Within PET-OMat-S (machine-learned potential), Ba2LaTaO6 in R-3, No. 148 (+2% biaxial strain in the (0001) plane, other dimensions held) is found to have a strain energy of 11.36 meV atom⁻¹ and a mean in-plane stress (negative in compression) of 5.200 GPa. Within rigid-ion Morse (force field), Mg4MnO5 in I4/mmm (-2% biaxial strain in the (001) plane) is found to have a strain energy of 8.300 meV atom⁻¹ and a mean in-plane stress (negative in compression) of -7.109 GPa. Within SevenNet-0 (machine-learned potential), ordered Hf0.25Zr0.75O2 in P-4m2, No. 115 (+0.8% biaxial strain in the (110) plane) is found to have a strain energy of 1.497 meV atom⁻¹ and a mean in-plane stress (negative in compression) of 2.541 GPa. Within GFN1-xTB (tight binding), alpha-Ga2O3 in R-3c (-1% biaxial strain in the (0001) plane) is found to have a strain energy of 1.958 meV atom⁻¹ and a mean in-plane stress (negative in compression) of -3.063 GPa. Ga2Al2N2AsP in P2, No. 3 (+0.5% biaxial strain in the (001) plane) was studied in MACE-MPA-0 (machine-learned potential) (remark: doubtful: it relaxed to a cell whose proportions differ from the given one's by over 8%), where its strain energy equals 0.301 meV atom⁻¹ and its mean in-plane stress (negative in compression) equals 0.600 GPa. Within GGA-PBE, gallium(III) arsenide (GaAs) (-4.5% uniaxial strain along [111]) is found to have a strain energy of 18.93 meV atom⁻¹ and a stress along the uniaxial loading direction (positive for tension) of -5.571 GPa. CoPtCu6 in P-6m2 (-0.75% biaxial strain in the (0001) plane) was studied in EAM (force field), where its strain energy equals 1.344 meV atom⁻¹ and its mean in-plane stress (negative in compression) equals -2.527 GPa. RhAg2Cu2Al5 in Cm, No. 8 (+3% shear strain between [001] and [010]) was studied in SevenNet-l3i5 (machine-learned potential), where its strain energy equals 0.873 meV atom⁻¹ and its τ equals 0.573 GPa. Within r2SCAN meta-GGA, ordered Mg0.4Zn0.6O in Cm, No. 8 (-1.5% biaxial strain in the (001) plane) is found to have a strain energy of 2.538 meV atom⁻¹ and a mean in-plane stress (negative in compression) of -2.224 GPa. Within revPBE, orthorhombic potassium niobium oxide (+1.5% shear strain between [001] and [010]) is found to have a strain energy of 0.021 meV atom⁻¹ and a τ of 0.056 GPa. Within CHGNet 0.3.0 (machine-learned potential), anatase TiO2 in I41/amd (+0.5% uniaxial strain along [110]) is found to have a strain energy of 0.099 meV atom⁻¹ and a stress along the uniaxial loading direction (positive for tension) of 0.524 GPa. 4H-zinc sulphide (-4.5% biaxial strain in the (0001) plane, other dimensions held) was studied in revPBE+D3(BJ), where its strain energy equals 53.28 meV atom⁻¹. Within MACE-MPA-0 (machine-learned potential), CoCuGeSi in Pm, No. 6 (+1.6% uniaxial strain along [010], other dimensions held) is found to have a strain energy of 1.372 meV atom⁻¹ and a stress along the uniaxial loading direction (positive for tension) of 2.083 GPa. Within GGA-PBE, ordered In0.25Ga0.75Sb in P3m1, No. 156 (+3% biaxial strain in the (0001) plane, other dimensions held) is found to have a strain energy of 17.13 meV atom⁻¹ and a mean in-plane stress (negative in compression) of 2.680 GPa. ordered LaCl1.5I1.5 in Amm2, No. 38 (+1.5% uniaxial strain along [100], other dimensions held) was studied in MACE-MPA-0+D3(BJ) (machine-learned potential), where its strain energy equals 1.142 meV atom⁻¹ and its stress along the uniaxial loading direction (positive for tension) equals 0.726 GPa. NbMo7N8 in P3m1, No. 156 (-3% uniaxial strain along [0001], other dimensions held) was studied in SevenNet-l3i5 (machine-learned potential), where its strain energy equals 19.03 meV atom⁻¹ and its stress along the uniaxial loading direction (positive for tension) equals -19.71 GPa.